Simulation summary

1. interstitial O near the interface of SiO2 on 4H-SiC(11-20), 1.1 Å into the 4H-SiC from interface 2, bonded to 2 Si at charge 0, bonded to 2 Si at charge -2: TASK (remark: one site in one model; its rebonding leaves an atom further out short of a bond; the defect moves or rebonds away from this site; its depth differs with its charge; the same calculation in HSE06 missed its lab check) (0/-1) charge transition level above the VBM of 4H-SiC 1.05 eV